First-principles data

2H-WS$_2$ (P63/mmc) substitutionally doped with nitrogen to 3.7×10²⁰ cm⁻³ (1% of the sulfur sites) (bulk layered compound, periodic impurities in the neutral charge state, lattice vectors from r2SCAN+rVV10 before doping, SOC off) was studied in r2SCAN on r2SCAN+rVV10 geometries (remark: not checked against measurements), where its height of the conduction valley at 0.25 of the K-to-H distance above the conduction band minimum in the pristine host equals 0.169 eV and its doped-minus-undoped energy of the conduction valley at 0.25 of the way from K to H relative to the conduction band edge equals -0.042 eV.